{"formula": "LaRuGe2", "sg": "No. 166", "xc": "DFT (PBEsol)", "electronic DOS in a window of about ±0.2 eV centered on the Fermi energy [states/eV per atom]": 0.669, "average band velocity magnitude at E_F [10⁵ m/s]": 4.052, "elastic stiffness constant C11 [GPa]": 203.2, "elastic stiffness constant C12 [GPa]": 121.4, "elastic stiffness constant C13 [GPa]": 77.24, "elastic stiffness constant C33 [GPa]": 134.6}
{"formula": "VMo5", "sg": "No. 65", "xc": "DFT (PBEsol)", "electronic DOS in a window of about ±0.2 eV centered on the Fermi energy [states/eV per atom]": 0.542}
{"formula": "HfTaIn4", "sg": "P4/mmm", "case": "+2% biaxial strain in the (001) plane, other dimensions held", "xc": "r2SCAN-L", "electronic DOS in a window of about ±0.2 eV centered on the Fermi energy [states/eV per atom]": 0.543, "strain-induced change in total energy [meV/atom]": 10.92, "direction-averaged in-plane stress σ_ip (positive for tension) [GPa]": 3.530}
{"formula": "Ca2LaP2", "sg": "No. 166", "xc": "r2SCAN+rVV10", "electronic DOS in a window of about ±0.2 eV centered on the Fermi energy [states/eV per atom]": 0.268}
{"formula": "HfGa2", "sg": "Cmcm", "xc": "DFT (LDA)", "electronic DOS in a window of about ±0.2 eV centered on the Fermi energy [states/eV per atom]": 0.532}
{"formula": "Ga4PN2Sb", "sg": "No. 160", "xc": "DFT (PBEsol)", "remark": "doubtful: the cells may differ in a second way, such as a distortion that only some of them made, so their differences needn't come from the stated change", "electronic DOS in a window of about ±0.2 eV centered on the Fermi energy [states/eV per atom]": 0.206}
{"formula": "RhAg2CuAl4", "sg": "P3m1", "xc": "DFT (PBEsol)", "electronic DOS in a window of about ±0.2 eV centered on the Fermi energy [states/eV per atom]": 0.245}
{"formula": "Nb2MoAu2", "sg": "I4/mmm", "xc": "optB88-vdW", "electronic DOS in a window of about ±0.2 eV centered on the Fermi energy [states/eV per atom]": 0.552}